| Compound | Case | Method | Remark | Polarization switching barrier [meV per formula unit] | Total energy change on polarization reversal with the dopant configuration frozen [meV per formula unit] | Spontaneous polarization Ps (half the switched charge along c) [μC/cm²] |
|---|---|---|---|---|---|---|
| polar orthorhombic (Pca21) ZrO2 with Ge on 3.12% of the cation sites and uncompensated vacancies on 3.12% of the O sites | stress-free, one quasi-random Zr31GeO62 cell, uniform polarization reversal through the tetragonal structure | r2SCAN+rVV10 | not checked against measurements | 33.5 | 27.2 | 47.3 |
| polar orthorhombic (Pca21) HfO2 with Sr on 3.12% of the cation sites and compensating vacancies on 1.56% of the O sites | (001) film at -2% biaxial strain, one quasi-random Hf31SrO63 cell, uniform polarization reversal through the tetragonal structure | PBEsol | not checked against measurements; the tetragonal structure is distorted | 72.4 | 33.4 | 55.1 |